GeSi5 (space group P-6m2, #187), neutral silicon vacancy (V_Si) (site 2 of 5), 48-atom simulation cell by HSE06 → calculated widest gap near the Fermi level 0.287 eV, calculated gap between filled and empty levels 0.287 eV
LuCuIn (space group P31m, #157), zirconium incorporated on the lutetium sublattice (Zr_Lu), site fraction 1/9 by r2SCAN+rVV10 (remark: doubtful: it includes the strain energy of another functional's geometry) → substitution energy 0.5 eV